Simulation summary

HSE06 + spin-orbit coupling gives holes in Ba3ZnNb2O9 in P-3m1 a largest ratio of power factor to scattering time at 300 K of 33 ×10¹⁰ W/(m K² s), a largest ratio of power factor to scattering time at 600 K of 60 ×10¹⁰ W/(m K² s) and a largest ratio of power factor to scattering time at 900 K of 70 ×10¹⁰ W/(m K² s).

HSE06 + spin-orbit coupling predicts that alpha-TiNI has a thermoelectric power of the undoped crystal at 900 K with density-of-states scattering of 13 μV/K.

r2SCAN predicts that the 197Au Mössbauer effect in Sc$_{2}$Pt$_{3}$AuSi$_{4}$ (scandium platinum gold silicide) in No. 115 has a Mössbauer quadrupole splitting of gold of -0.45 mm/s, an Au-site V$_{zz}$ of -4.26 ×10²¹ V/m² and an Au quadrupolar asymmetry parameter η$_{Q}$ of 0.00.

r2SCAN+rVV10 predicts that I4/mmm Ba2ZrS4(001) on P-43m Cu3TaSe4(100) has a work per unit area to separate the interface into two free surfaces of 0.54 J/m^2 and an interfacial dipole of -1.40 eV.

r2SCAN+rVV10 gives K$_{6}$OCl$_{3}$ in No. 167 an E above hull of 30 meV per atom, an energy of cohesion of 2.94 eV/atom and a density of 1.94 g/cc.

r2SCAN+rVV10 predicts that the 197Au Mössbauer effect in Cs$_{3}$AuS$_{2}$ (cesium gold sulfide) in No. 167 has a Mössbauer quadrupole splitting of gold of -6.45 mm/s, an Au-site V$_{zz}$ of -60.8 ×10²¹ V/m² and an Au quadrupolar asymmetry parameter η$_{Q}$ of 0.00.

r2SCAN predicts that Sc$_{2}$(SeO$_{3}$)$_{3}$ in No. 176 (300 K) has a median phonon lifetime (heat-carrying modes, minimum-κ direction) of 9.5 ps.

r2SCAN + spin-orbit coupling gives intermetallic Sr$_{3}$In$_{4}$Pb in No. 63 (remark: The undoped crystal's own electrons and holes change the coefficient by 10 μV/K or more up to 10²⁰ per cm³ at 300 K, up to 10²¹ at 600 K and up to 10²¹ at 900 K, and the second set's often at heavier doping and lower temperature too. Those values hang on the overlap, and on giving electrons and holes the same relaxation time. r2SCAN can close a real gap. HSE06 gives these bands no gap) an undoped c-axis Seebeck coefficient at 600 K of -31 μV/K and an undoped c-axis Seebeck coefficient at 900 K of -20 μV/K.

DD-RSH-CAM gives a N substitutional on S (NS) in Ag$_{2}$GeTeS$_{2}$ in No. 44 a (0/-) CTL above the VBM of 0.45 eV and a (0/-) CTL below the CBM of 0.81 eV.

r2SCAN+rVV10 predicts that Rb2OsI2Br4 in Fmmm has an Os-site V$_{zz}$ of 32.5 ×10²¹ V/m² and an Os quadrupolar asymmetry parameter η$_{Q}$ of 0.09.

r2SCAN + spin-orbit coupling gives intermetallic Ti$_{6}$CrFe$_{5}$ in No. 71 a MAE/V of 0.038 MJ/m³, a MCA energy of 0.0064 meV per magnetic atom and an anisotropy field of 0.32 T.

r2SCAN predicts that Sr4ZnIn in P4/mmm has a N(E$_{F}$) of 0.54 per eV per atom and a band-structure Sommerfeld coefficient γ$_{band}$ of 7.62 mJ/(mol K²).

r2SCAN predicts that the 197Au Mössbauer effect in intermetallic Y$_{3}$Pt$_{2}$AuIn$_{3}$ in No. 189 has a Mössbauer quadrupole splitting of gold of 1.62 mm/s, an Au-site V$_{zz}$ of 15.2 ×10²¹ V/m² and an Au quadrupolar asymmetry parameter η$_{Q}$ of 0.00.

r2SCAN+rVV10 gives As$_{2}$O$_{3}$ in No. 4 an upper-bound estimate of the polarization reversal barrier E$_{b}$ of 66.3 meV per atom, an upper bound on the polar well depth of -4.4 meV per atom and an upper bound on the ideal switching field of 63.4 MV/cm.

r2SCAN+U predicts that Bi4CoFe3O12 in P1 has a Co atomic magnetic moment μ(Co) of -2.88 Bohr magnetons.

r2SCAN predicts that the 197Au Mössbauer effect in Y$_{2}$AuGe$_{3}$ (yttrium gold germanide) in No. 69 has a Mössbauer quadrupole splitting of gold of 0.19 mm/s, an Au-site V$_{zz}$ of 1.74 ×10²¹ V/m² and an Au quadrupolar asymmetry parameter η$_{Q}$ of 0.15.

r2SCAN+rVV10 gives ZnMnTe2 in P-4m2 a per-axis rms displacement of Zn atoms from equilibrium at 298 K of 0.138 Å, a per-axis rms displacement of Mn atoms from equilibrium at 298 K of 0.137 Å and a per-axis rms displacement of Te atoms from equilibrium at 298 K of 0.124 Å.

r2SCAN + spin-orbit coupling predicts that Bi$_{2}$Se$_{2}$S in No. 166 (remark: The undoped crystal's own electrons and holes change the coefficient by 10 μV/K or more up to 10¹⁸ per cm³ at 300 K, up to 10¹⁹ at 600 K and up to 10²⁰ at 900 K, and the second set's often at heavier doping and lower temperature too. Those values, of which some even have their sign reversed, hang on the gap, and on giving electrons and holes the same relaxation time. r2SCAN usually makes a gap too narrow. HSE06 gives these bands a gap of 0.13 eV) has an intrinsic S at 600 K of -40 μV/K and an intrinsic S at 900 K of -22 μV/K.

r2SCAN predicts that the 197Au Mössbauer effect in intermetallic MnPd$_{5}$Au$_{2}$ in No. 139 has a Mössbauer quadrupole splitting of gold of 1.02 mm/s, an Au-site V$_{zz}$ of 9.43 ×10²¹ V/m² and an Au quadrupolar asymmetry parameter η$_{Q}$ of 0.36.

HSE06 + spin-orbit coupling gives the GaAs/Al$_{0.125}$Ga$_{0.875}$P$_{0.75}$Sb$_{0.25}$ heterojunction (substrate: GaAs(001)) (remark: the electron barrier from the first layer into the second and hole barrier from the first layer into the second missed their lab checks) a conduction band lineup (Al$_{0.125}$Ga$_{0.875}$P$_{0.75}$Sb$_{0.25}$ measured from GaAs) of 0.272 eV.

DD-RSH-CAM predicts that Li in an interstitial position (Li$_\text{i}$) in PtS$_{2}$ (platinum sulfide) in No. 166 (remark: further charges may be stable) has a (+/0) CTL above the VBM of 1.92 eV and a (+/0) CTL below the CBM of 0.23 eV.

r2SCAN predicts that Na$_{2}$ScTiS$_{4}$ (sodium scandium titanium sulfide) in No. 10 has an average QTAIM atomic volume of Na of 8.9 Å^3, an average QTAIM atomic volume of Sc of 9.9 Å^3, an average QTAIM atomic volume of Ti of 10.1 Å^3 and an average QTAIM atomic volume of S of 29.3 Å^3.

r2SCAN with HSE06 band edges gives Bi on Ba's site in Ba2BiSbO6 in R-3 (in the growth that favours it most) (remark: further charges may be stable) an energy of formation for net charge +1 with the electron chemical potential at the VBM of -0.42 eV.

r2SCAN with HSE06 band edges gives C on O's site in BaTi2O5 in Pnma (site 4c at 0.33 0.25 0.07, in the growth that favours it most) (remark: further charges may be stable) an energy of formation for net charge +4 with the electron chemical potential at the VBM of -6.91 eV, an energy of formation for net charge +3 with the electron chemical potential at the VBM of -4.62 eV and an energy of formation for net charge +2 with the electron chemical potential at the VBM of -2.01 eV.